At the DFT-r2SCAN level, a (10-10)-oriented rhombohedral nickel subselenide surface (8.6 Å film) shows a specific surface energy of 0.95 J m-2.

At the PET-MAD-S 1.6+D3(BJ) (machine-learned potential) level, a (100)-oriented Ba2CdAsBi surface (space group Cmc2_1) (4.7 Å film) shows a specific surface energy of 0.67 J m-2.